Calculated properties

formula  space group  system  functional  remark  result
Cu  Fm-3m  (111) surface, 16.5 Å slab, relaxed in the 1×1 cell, cut between atomic planes 2.06 Å apart, for the Cu atom 2.04 Å below the outermost atom  r2SCAN  -  vertical shift from the bulk lattice site (positive towards the vacuum) -0.02 angstrom; displacement parallel to the surface from the ideal bulk site 0.00 angstrom; partial charge from Bader analysis 0.02 e; minimum Cu-Cu distance 2.515 angstrom
TiSi2  Fddd  (011) slab, C54 structure, axes b < a < c, 16.7 Å slab, relaxed in the 1×1 cell, cut between atomic planes 2.08 Å apart, with Ti and Si outermost on both sides, for the Si atom 0.02 Å below the outermost atom  r2SCAN  r2SCAN probably overstates the clean faces' magnetism  vertical shift from the bulk lattice site (positive towards the vacuum) -0.08 angstrom; displacement parallel to the surface from the ideal bulk site 0.59 angstrom; partial charge from Bader analysis -0.46 e; minimum Si-Si distance 2.491 angstrom
AlN  P63mc  (11-20) slab, wurtzite, 18.6 Å thick slab, relaxed (1×1) surface cell, cleaved between planes 1.55 Å apart, each face terminated by Al and N, N atom 1.53 Å below the topmost atom  r2SCAN  -  vertical shift from the bulk lattice site (positive towards the vacuum) 0.01 angstrom; displacement parallel to the surface from the ideal bulk site 0.01 angstrom; partial charge from Bader analysis -2.42 e; shortest N-Al interatomic distance 1.854 angstrom
Ir  Fm-3m  densely packed, square-faceted A step on the (111) facet, unreconstructed monatomic step, vicinal (335) surface, terrace width 8.6 Å, averaged over Ir atoms with coordination number 9 (cutoff 3.25 Å)  PBEsol  -  outward displacement from the bulk position normal to the vicinal surface -0.08 angstrom; average bond length change relative to bulk -1.1 %; centre of the occupied d band (ε_d − E_F) -3.25 eV